Calculated properties

crystal	space group	system	expt.	functional	remark	result
Ca8PtGe15O40	Pm	-	-	r2SCANh	-	total magnetic moment per atom 0.0 Bohr magnetons per atom
AlSi₂B₄O₅N₄(OH)	#1	-	-	r2SCAN meta-GGA	-	mean atomic volume 10 A^3/atom
thulium silver sulfide (TmAgS₂)	#62	-	-	HSE06 with spin-orbit coupling where it matters, at 300 K	without spin-orbit coupling	density of states effective mass of holes calculated with the HSE06 hybrid functional 0.78 mₑ
hafnium tantalum indium selenide (Hf₄Ta₁₂InSe₇)	#99	-	-	r2SCAN+rVV10	-	bulk elastic modulus 94 GPa
TaW2Mo	C2/m	-	-	r2SCAN meta-GGA	-	total magnetic moment per atom 0.0 Bohr magnetons per atom
scandium selenide (Sc₂Se₃)	#70	-	-	r2SCAN+rVV10	-	bulk elastic modulus 54 GPa
LiSiO(OH)₃	#7	-	-	r2SCAN+D4	-	mean atomic volume 9 A^3/atom
Nb5WOs2	P3121	(11-20) surface	-	r2SCAN meta-GGA	-	surface energy γ 3.1 J m-2
palladium titanium chloride (PdTiCl₆)	#24	-	-	r2SCAN meta-GGA	-	ρ 2.20 g/cm^3; energy relative to competing phases 26 meV per atom; E_coh 3.45 eV per atom
Pt₃In intermetallic	#139	nonmagnetic calculation	Pt3In (yixunite, Pm-3m): density 18.33 g/cm³	r2SCAN meta-GGA	-	ρ 17.82 g/cm^3; E_coh 5.20 eV per atom; Fermi-level density of states 0.771 per eV per atom
KSiB₃	#166	hydrogen interstitial	-	the study of a defect (r2SCAN+rVV10, against HSE06's band edges)	-	E_f(defect) at EF = (EV + EC)/2 for the most favorable chemical potentials 1.80 eV
Co₄GeB(103) surface	#62	-	-	r2SCAN meta-GGA	-	surface energy γ 1.9 J m-2
La2BeAl2O7	P-421m	-	-	r2SCAN meta-GGA	-	ΔHf -3.4 eV per atom
gadolinium copper oxide (Gd₃CuO₆)	#2	-	-	r2SCAN meta-GGA	-	total magnetic moment per atom 0.0 Bohr magnetons per atom
zinc platinum ruthenium oxide (ZnPt₂Ru₃O₁₂)	#35	-	-	r2SCAN meta-GGA	-	maximum atomic magnetic moment μ_max 1.04 μ_B; saturation magnetisation μ_0M_s 0.07 T; absolute value of the spin polarization at EF 49 %
lithium iron gallium selenide (Li₃Fe₃Ga₂Se₈)	#81	-	-	r2SCAN meta-GGA	-	ρ 4.32 g/cm^3; energy relative to competing phases 53 meV per atom; E_coh 3.57 eV per atom; Fermi-level density of states 0.34 per eV per atom